[PET-OMat-S (machine-learned potential)] rhombohedral Sc4PdNi3 (R-3m) (remark: without LO-TO splitting): top zone-centre optical mode = 250 cm-1
[DFT-PBEsol] tetragonal YRh2GaSi (P4/nmm) (remark: without LO-TO splitting): top zone-centre optical mode = 434 cm-1
[DFT-PBEsol] tetragonal YScAuAg (P4mm) (remark: without LO-TO splitting): top zone-centre optical mode = 206 cm-1
[MACE-MPA-0 (machine-learned potential)] monoclinic Ti2NiP (P2_1/m) (remark: without LO-TO splitting): top zone-centre optical mode = 334 cm-1
[DFT-PBEsol] orthorhombic ordered Ba0.5Sr0.5Al (Cmcm) (remark: without LO-TO splitting): top zone-centre optical mode = 366 cm-1
[DFT-PBEsol] orthorhombic V2HfMoO8 (Cmm2) (remark: without LO-TO splitting): top zone-centre optical mode = 726 cm-1
[DFT-PBEsol] orthorhombic AgCu3 (Imma) (remark: without LO-TO splitting): top zone-centre optical mode = 238 cm-1
[DFT (LDA)] monoclinic ZrSn3S7Se (Pm) (remark: without LO-TO splitting): top zone-centre optical mode = 338 cm-1
[SevenNet-l3i5 (machine-learned potential)] ZrTa2NbN4 (P-6m2) (remark: without LO-TO splitting): top zone-centre optical mode = 705 cm-1
[PET-OMat-S+D3(BJ) (machine-learned potential)] monoclinic MgBe2Te3 (Cc) (remark: without LO-TO splitting): top zone-centre optical mode = 478 cm-1
[MACE-MPA-0 (machine-learned potential)] Ca2YAg (P4mm) (remark: without LO-TO splitting): top zone-centre optical mode = 138 cm-1
[DFT-r2SCAN] orthorhombic CrGe2 (Pnma) (remark: without LO-TO splitting): top zone-centre optical mode = 343 cm-1
[MACE-MPA-0 (machine-learned potential)] SrTeO4 (P2/c) (remark: without LO-TO splitting): top zone-centre optical mode = 729 cm-1
[EAM (force field)] trigonal AgCuAl3 (P-3m1) (remark: without LO-TO splitting): top zone-centre optical mode = 289 cm-1
[MACE-MPA-0 (machine-learned potential)] Y3CoAl3Sn2 (P-62m) (remark: without LO-TO splitting): top zone-centre optical mode = 318 cm-1
[DFT-PBEsol] trigonal Ba6PtNi (P-31c) (remark: without LO-TO splitting): top zone-centre optical mode = 110 cm-1
[DFT-PBEsol] MoMnFeAl (F-43m) (remark: without LO-TO splitting): top zone-centre optical mode = 362 cm-1
[DFT-PBEsol] NiAgCu2 (I4/mmm) (remark: without LO-TO splitting): top zone-centre optical mode = 249 cm-1
[PET-OMAD-S (machine-learned potential)] trigonal RbGaSbH (P3m1) (remark: without LO-TO splitting): top zone-centre optical mode = 1548 cm-1
[DFT-PBEsol] tetragonal ordered Cd0.2Zn0.8O (I-4) (remark: without LO-TO splitting): top zone-centre optical mode = 514 cm-1
[PET-OMat-S (machine-learned potential)] rhombohedral ZnInAsTe (R3m) (remark: without LO-TO splitting): top zone-centre optical mode = 213 cm-1
[EAM (force field)] Pt7Ag5 (C2/m) (remark: without LO-TO splitting): top zone-centre optical mode = 224 cm-1
[DFT-PBEsol] tetragonal PdGaAl (I4mm) (remark: without LO-TO splitting): top zone-centre optical mode = 320 cm-1
[DFT-PBEsol] V3Ag2 (I4/mmm) (remark: without LO-TO splitting): top zone-centre optical mode = 309 cm-1
[DFT-PBEsol] Cd5S4Se (I-4) (remark: without LO-TO splitting): top zone-centre optical mode = 289 cm-1
[PET-OMAD-S (machine-learned potential)] NaBH3 (P-1) (remark: without LO-TO splitting): top zone-centre optical mode = 2233 cm-1
[PET-MAD-S 1.6 (machine-learned potential)] MgHg4SeTe4 (Imm2) (remark: without LO-TO splitting): top zone-centre optical mode = 263 cm-1
[DFT-PBEsol] tetragonal AuCu4 (I4/mmm) (remark: without LO-TO splitting): top zone-centre optical mode = 244 cm-1
[EAM (force field)] hexagonal Ni2Cu3Al3 (P-62m) (remark: without LO-TO splitting): top zone-centre optical mode = 318 cm-1
[DFT-PBEsol] trigonal LaAu2ZnAl2 (P-3m1) (remark: without LO-TO splitting): top zone-centre optical mode = 293 cm-1
[rVV10] monoclinic ZrNbTe4 (C2/m) (remark: without LO-TO splitting): top zone-centre optical mode = 217 cm-1
[DFT-PBEsol] rhombohedral MgAg3Ga3 (R-3) (remark: without LO-TO splitting): top zone-centre optical mode = 274 cm-1